Simulation summary

| formula | symmetry | method | formation energy [eV per atom] |
|---|---|---|---|
| monoclinic ThB2P2O10 | Cc, no. 9 | r2SCAN | -2.8 |
| orthorhombic Th4Be3C5 | Pmm2, no. 25 | vdW-DF3-opt2 | -0.3 |
| Co4Cu3Be2Al3 | P4/mmm | r2SCAN | -0.3 |
| InTeI | P63mc | r2SCAN+rVV10 | -0.5 |
| cubic LiPdCdIn | F-43m, no. 216 | r2SCAN | -0.5 |
| Ba4Pd3Si5 | R3 | PBEsol | -0.7 |
| trigonal BaSn2I6 | P-31m, no. 162 | r2SCAN+rVV10 | -1.0 |
| cubic Tl2Ba2O3 | I213, no. 199 | r2SCAN | -1.9 |
| half-Heusler HoNiSb | - | r2SCAN | -1.0 |
| orthorhombic Ba2ZnSe3 | Pnma, no. 62 | r2SCAN+rVV10 | -1.9 |
| hexagonal LiMg2Zr | P-6m2, no. 187 | r2SCAN | 0.0 |
| KGa2I2Br5 | P1 | r2SCAN+rVV10 | -1.1 |